Calculated properties

the gas-phase dissociation Rh(C5Me5)(CO) → Rh(CO) + C5Me5 by B2GP-PLYP-D3(BJ)//ωB97X-D3(BJ) (remark: not checked against measurements; a ground state's spin is unsure) => dissociation energy at 0 K 3.31 eV
reaction GeClI(g) → GeCl(g) + I(g) by PBE0-D3(BJ)//ωB97X-D3(BJ) (remark: not checked against measurements) => dissociation energy at 0 K 2.83 eV
gas-phase dissociation HiPr-amd → CH3CHNC(CH3)NHCH(CH3)2 + CH3, parent molecule: N,N'-diisopropylacetamidine by ωB97M-V//ωB97X-D3(BJ) (remark: not checked against measurements) => dissociation energy at 0 K 3.18 eV
the gas-phase dissociation Ga(C5Me5)Me2 → GaMe2 + C5Me5 by ωB97M-V//ωB97X-D3(BJ) (remark: not checked against measurements) => dissociation energy at 0 K 2.68 eV
gas-phase dissociation SiMe2(NiPr2) → SiMe2 + NiPr2 by PBE0-D3(BJ)//ωB97X-D3(BJ) (remark: not checked against measurements) => dissociation energy at 0 K 2.85 eV
the gas-phase dissociation CuCp(CNMe) → Cu(CNMe) + Cp, CNMe: methyl isocyanide by r2SCAN-D4//ωB97X-D3(BJ) (remark: not checked against measurements) => dissociation energy at 0 K 3.79 eV
gas-phase dissociation BMe(AsH3) → BMe + AsH3 by PBE0-D3(BJ)//ωB97X-D3(BJ) (remark: not checked against measurements; a ground state's spin is unsure) => dissociation energy at 0 K 0.17 eV
reaction HfCl3(OSiH3)(g) → HfCl2(OSiH3)(g) + Cl(g) by PBE0-D3(BJ)//ωB97X-D3(BJ) (remark: not checked against measurements) => dissociation energy at 0 K 5.23 eV
reaction NHF2(g) → NF2(g) + H(g) by CCSD(T)//ωB97X-D3(BJ) (remark: not checked against measurements) => dissociation energy at 0 K 3.12 eV
reaction ZnHBr(g) → ZnBr(g) + H(g) by B2GP-PLYP-D3(BJ)//ωB97X-D3(BJ) (remark: not checked against measurements) => dissociation energy at 0 K 3.22 eV
the gas-phase dissociation ReOCl3 → ReCl3 + O by ωB97M-V//ωB97X-D3(BJ) (remark: not checked against measurements) => dissociation energy at 0 K 6.14 eV
CH3CF3 → CF3 + CH3 (gas phase), parent molecule: 1,1,1-trifluoroethane by ωB97M-V//ωB97X-D3(BJ) (remark: not checked against measurements) => dissociation energy at 0 K 4.43 eV
the gas-phase dissociation YI2 → YI + I by PBE0-D3(BJ)//ωB97X-D3(BJ) (remark: not checked against measurements) => dissociation energy at 0 K 3.79 eV
the gas-phase dissociation IrO2H2 → IrO2H + H by CCSD(T)//ωB97X-D3(BJ) (remark: not checked against measurements; some of this molecule's thresholds have a large triples correction) => dissociation energy at 0 K 1.68 eV
gas-phase dissociation ZnH(OEt) → ZnH + OEt by ωB97M-V//ωB97X-D3(BJ) (remark: not checked against measurements; a structure keeps a stray imaginary mode) => dissociation energy at 0 K 3.65 eV
reaction SiOI2(g) → SiOI(g) + I(g) by PBE0-D3(BJ)//ωB97X-D3(BJ) (remark: not checked against measurements) => dissociation energy at 0 K 2.72 eV
reaction ZnFCl(g) → ZnCl(g) + F(g) by r2SCAN-D4//ωB97X-D3(BJ) (remark: not checked against measurements) => dissociation energy at 0 K 5.11 eV
the gas-phase dissociation TiCl2(NH2)2 → TiCl(NH2)2 + Cl by CCSD(T)//ωB97X-D3(BJ) (remark: not checked against measurements; some of this molecule's thresholds have a large triples correction) => dissociation energy at 0 K 4.36 eV
gas-phase dissociation SeHMe → SeMe + H by r2SCAN-D4//ωB97X-D3(BJ) (remark: not checked against measurements) => dissociation energy at 0 K 3.12 eV
gas-phase dissociation IrCp(PH3) → Ir(PH3) + Cp by ωB97M-V//ωB97X-D3(BJ) (remark: not checked against measurements) => dissociation energy at 0 K 3.25 eV
splitting of ReH(g) into atomic rhenium and atomic hydrogen by r2SCAN-D4//ωB97X-D3(BJ) (remark: not checked against measurements) => dissociation energy at 0 K 2.33 eV
the gas-phase dissociation Co(NMe2)2 → Co(NMe2) + NMe2 by PBE0-D3(BJ)//ωB97X-D3(BJ) (remark: not checked against measurements; a ground state's spin is unsure; an electronic state is unsure) => dissociation energy at 0 K 2.95 eV
gas-phase dissociation Mo(EtCp)2H2 → Mo(EtCp)H2 + EtCp by ωB97M-V//ωB97X-D3(BJ) (remark: not checked against measurements) => dissociation energy at 0 K 4.91 eV
gas-phase dissociation IrCp(CO)(PH3) → IrCp(CO) + PH3 by PBE0-D3(BJ)//ωB97X-D3(BJ) (remark: not checked against measurements; a ground state's spin is unsure) => dissociation energy at 0 K 2.55 eV
reaction CF2ICF2I(g) → CF2ICF2(g) + I(g), parent molecule: tetrafluoro-1,2-diiodoethane by r2SCAN-D4//ωB97X-D3(BJ) (remark: not checked against measurements) => dissociation energy at 0 K 2.01 eV
gas-phase dissociation MoO2Cl2(NMe3) → MoO2Cl2 + NMe3 by r2SCAN-D4//ωB97X-D3(BJ) (remark: not checked against measurements) => dissociation energy at 0 K 0.85 eV
reaction RuHCl(g) → RuCl(g) + H(g) by r2SCAN-D4//ωB97X-D3(BJ) (remark: not checked against measurements; a ground state's spin is unsure) => dissociation energy at 0 K 2.57 eV
reaction GeCl3(OCH2CF3)(g) → GeCl2(OCH2CF3)(g) + Cl(g) by PBE0-D3(BJ)//ωB97X-D3(BJ) (remark: not checked against measurements) => dissociation energy at 0 K 3.74 eV
gas-phase dissociation GePhCl3 → GePhCl2 + Cl by B2GP-PLYP-D3(BJ)//ωB97X-D3(BJ) (remark: not checked against measurements) => dissociation energy at 0 K 3.96 eV
gas-phase dissociation 1,4-C6H4F2 → C6H4F (SMILES Fc1cc[c]cc1) + F, parent molecule: 1,4-difluorobenzene by PBE0-D3(BJ)//ωB97X-D3(BJ) (remark: not checked against measurements) => dissociation energy at 0 K 5.36 eV
the gas-phase dissociation SnMeI3 → SnMeI2 + I by ωB97M-V//ωB97X-D3(BJ) (remark: not checked against measurements) => dissociation energy at 0 K 2.47 eV
gas-phase dissociation Mo(cod)(CO)4 → Mo(CO)4 + cod, cod: 1,5-cyclooctadiene by PBE0-D3(BJ)//ωB97X-D3(BJ) (remark: not checked against measurements) => dissociation energy at 0 K 2.31 eV